First-principles data

According to r2SCAN meta-GGA, the (100) facet of LiTiO2 (I41/amd, No. 141) (10.2 Å film) has a surface formation energy of 1.18 J m⁻². At the PET-OMat-S (machine-learned potential) level, the (100) facet of rutile VO2 (P42/mnm, No. 136) (4.6 Å film) shows a surface formation energy of 1.01 J m⁻². According to DFT (PBEsol), the (100) facet of orthorhombic PdSe2 (9.5 Å film) (remark: doubtful: it includes the strain energy of another functional's geometry) has a surface formation energy of 0.49 J m⁻². According to PET-OMat-S (machine-learned potential), the (10-10) facet of wurtzite CdTe (15.8 Å film) has a surface formation energy of 0.17 J m⁻². According to DFT-LDA, the (110) facet of LaSO (Cmce, No. 64) (5.4 Å film) has a surface formation energy of 1.19 J m⁻². At the PET-OMAD-S (machine-learned potential) level, the (010) facet of ordered Cd0.75Zn0.25S0.5Se0.5 (Cm, No. 8) (8.3 Å film) shows a surface formation energy of 0.33 J m⁻². At the PET-MAD-S 1.6+D3(BJ) (machine-learned potential) level, the (11-20) facet of ordered Ga0.25Al0.75Sb (R3m, No. 160) (11.0 Å film) shows a surface formation energy of 0.76 J m⁻². According to r2SCAN meta-GGA, the (100) facet of Sc4YN5 (C2/m, No. 12) (9.4 Å film) has a surface formation energy of 3.10 J m⁻². At the SevenNet-0+D3(BJ) (machine-learned potential) level, the (0001) facet of SnO2 (P3221, No. 154) (8.3 Å film) shows a surface formation energy of 0.80 J m⁻². At the WC level, the (111) surface of Au (Fm-3m) (11.8 Å film) (remark: doubtful: it includes the strain energy of another functional's geometry) shows a surface formation energy of 0.97 J m⁻². When Au (fcc, Fm-3m) is measured, the mean surface energy is 1.4 J/m² (solid surface tension). According to BLYP, the (110) facet of Ru2Cu3Al5 (C2/m, No. 12) (11.9 Å film) (remark: doubtful: it includes the strain energy of another functional's geometry) has a surface formation energy of 1.21 J m⁻². According to PET-MAD-S 1.6 (machine-learned potential), the (010) facet of ordered W0.5Mo0.5 (Cmmm, No. 65) (6.7 Å film) has a surface formation energy of 3.27 J m⁻². According to PET-MAD-S 1.6 (machine-learned potential), the (110) facet of PdPb4 (Ccce, No. 68) (8.8 Å film) has a surface formation energy of 0.52 J m⁻². According to DFT (PBEsol), the (0001) facet of Pt2Ga3 (P-3m1, No. 164) (15.6 Å film) has a surface formation energy of 1.22 J m⁻². According to DFT (PBEsol), the (11-20) facet of ordered In0.6Ga0.4P0.4As0.6 (R3m, No. 160) (4.1 Å film) has a surface formation energy of 0.52 J m⁻². At the PW91 level, the (100) facet of PtNiGeSi (Pmn21, No. 31) (7.0 Å film) (remark: doubtful: it includes the strain energy of another functional's geometry) shows a surface formation energy of 1.33 J m⁻².